NiSi2 in Fm-3m, random substitution of silicon by nickel, defect-to-lattice-site ratio 2.9:100, corresponding to 4% of the silicon positions / DFT (PBEsol) / minimum Ni–Ni nearest-neighbor distance 2.44 Å / minimum Ni–Si nearest-neighbor distance 2.21 Å / minimum Si–Si nearest-neighbor distance 2.59 Å